DFT results

We ran DFT-LDA on cubic perovskite calcium tin oxide (Pm-3m) (remark: doubtful) and found that its hole eff. mass (directional harmonic avg.) is 0.989 m0.

We ran r²SCAN on TiSi3O8 (P2/m) and found that its hole eff. mass (directional harmonic avg.) is 1.561 m0, its polycrystalline shear modulus in the Voigt-Reuss-Hill approximation is 190.1 GPa, its E_VRH is 467.5 GPa, its Hill-averaged Poisson ratio is 0.230 and its aggregate compressional wave velocity V_P is 11.26 km s⁻¹.